Calculated properties

CaLaSe2 (R-3m) by DFT-r2SCAN => magnetic moment per atom 0.00 Bohr magnetons per atom
B1 thulium antimonide by r2SCAN+rVV10 (remark: 4f moments left out) => magnetic moment per atom 0.00 Bohr magnetons per atom
KLa2Mn2O7 (I4/mmm) by DFT-r2SCAN (remark: the magnetic order is undecided) => magnetic moment per atom 0.00 Bohr magnetons per atom
Sr2AgZn2V3O12 (I41/acd) by DFT-r2SCAN => magnetic moment per atom 0.00 Bohr magnetons per atom
Y2Ti4O11 (R-3c) by DFT-r2SCAN => magnetic moment per atom 0.00 Bohr magnetons per atom
IrGaSi (Cmce) by DFT-r2SCAN => magnetic moment per atom 0.00 Bohr magnetons per atom
Rb3Ba4AgHf4Nb4O24 (P-43m) by DFT-r2SCAN => magnetic moment per atom 0.00 Bohr magnetons per atom
VO2F (Pmm2) by r2SCAN+U => magnetic moment per atom 0.00 Bohr magnetons per atom